First-principles data

a mean-field microkinetic model on rev-vdW-DF2 (worse than guessing on published processes) gives CoSi2 growth by thermal ALD from cobalt N,N'-dimethylacetamidinate, Co(Me-amd)2, and then SiH3Cl on silicon-terminated CoSi2(111) (doses: 10 Pa for 2 s then 100 Pa for 10 s, with 5 s purges, Me-amd: N,N'-dimethylacetamidinate) (remark: this model missed its lab check; growth from the precursor alone may be false; the precursor already loosens a ligand as it lands; the model has no sink for the precursor's carbon, so any that stays limits growth; some by-products' volatility is assumed; saturation is unsure, as dense layers rebuild the surface; unlimited, CVD-like growth from an endless supply of gas, with solid C favoured; the amount may depend on the film's assumed reach) a net Co growth per cycle (400 °C) of 120 atoms/nm² and a net Si growth per cycle (400 °C) of 240 atoms/nm².
a mean-field microkinetic model on optB88-vdW//rev-vdW-DF2 (worse than guessing on published processes) predicts that CoSi thermal ALD on Co/Si-terminated CoSi(100) using sequential pulses of CoCl2(TMEDA), SiHCl3 and H2 (doses: 10 Pa for 2 s then 100 Pa for 10 s then 100 Pa for 10 s, with 5 s purges, tmeda: tetramethylethylenediamine) (remark: this model missed its lab check; growth from the precursor alone may be false; the precursor already loosens a ligand as it lands; the model has no sink for the precursor's carbon, so any that stays limits growth; some by-products' volatility is assumed; self-limited growth, off the film's composition; the amount may depend on the film's assumed reach) has a net Co growth per cycle (400 °C) of 8.8 atoms/nm² and a net Si growth per cycle (400 °C) of 3.8 atoms/nm².